* IGZO, O recoil, layered structure with Ga/Zn ordering, lattice parameters b < a < c, bonded to 2 Ga and 2 Zn, 182-atom cell, 0 K, knock-on direction [-0.03 -1 -0.16], 44° away from the nearest bond direction, path passing 0.7 Å from the Ga atom 3.9 Å ahead, one trajectory after a 17.2 eV recoil: r2SCAN molecular dynamics (remark: may be off, as a trajectory didn't conserve energy well; may depend on the k-points and the cell's size) potential energy relative to the perfect crystal at 28.67 fs 11.08 eV, potential energy relative to the perfect crystal at 43.31 fs 12.22 eV, potential energy relative to the perfect crystal at 64.56 fs 11.05 eV, potential energy relative to the perfect crystal at 94.89 fs 12.58 eV, potential energy relative to the perfect crystal at 138.84 fs 12.28 eV, potential energy relative to the perfect crystal at 209.36 fs 10.97 eV